| Formula | Symmetry | Method | E_form [eV per atom] |
|---|---|---|---|
| ScPdIn2 | Cmcm | r2SCAN | -0.65 |
| Na2AgAuPb2Se4 | P-1 | r2SCAN | -0.67 |
| MgGaAs | C2 | r2SCAN+rVV10 | -0.41 |
| La5Ag4Cu | P4/mmm | r2SCAN+rVV10 | -0.22 |